{"compound": "Mo", "space_group": "Im-3m", "system": "H-O pair (interstitial H and interstitial O), 108-site supercell, 2.38 Å apart, sharing 1 host neighbour, H beside 4 Mo, O beside 4 Mo", "method": "r²SCAN", "remark": "not checked against measurements", "binding energy Eb (positive values indicate an attractive interaction) [eV]": 0.183}
{"compound": "hexagonal Ru", "space_group": "P63/mmc", "system": "Si-Cl pair (Si on Ru's site and Cl off-centre on a vacant Ru site), 96-site supercell, pair separation 3.70 Å, lattice-site separation 4.27 Å, 3 common host neighbors, Cl coordinated by 3 Ru", "method": "RPBE on rescaled r2SCAN geometries", "remark": "the same calculation in r2SCAN missed its lab check on indium's pairs in Cu and Ag; may include binding to the vacancy beside Cl; the interaction reaches far, so further shells and periodic images may matter", "binding energy Eb (positive values indicate an attractive interaction) [eV]": -0.120}